Simulation summary

## Rh2Pt6Cu (C2/m)
r²SCAN results
volume: 14.6 Å3/atom

## GaPd6La2Si (Pmmn)
r²SCAN results
volume: 19.9 Å3/atom

## Rh6FeB3 (Cm)
r²SCAN results
volume: 11.4 Å3/atom

## In3RuSc4 (P4/mmm)
r²SCAN results
volume: 20.8 Å3/atom